DFT results

r2SCAN on r2SCAN+rVV10 geometries run on substrate-free ZrO2 film with a thickness of 6 cation layers, cut parallel to the (100) plane of the polar Pca21 crystal, polar axis ∥ c, uncapped, 1×2 cell, Zr-site In doping in the first subsurface cation plane, 2 In and 1 O vacancy per 51 Å² (remark: not checked against measurements) finished: solution energy per In, taking up bixbyite In2O3 and giving off monoclinic ZrO2 = 0.720 eV per In, ΔE_vac(doped) − ΔE_vac(undoped) with ΔE_vac taken as dopant-side face minus far face = 0.17 eV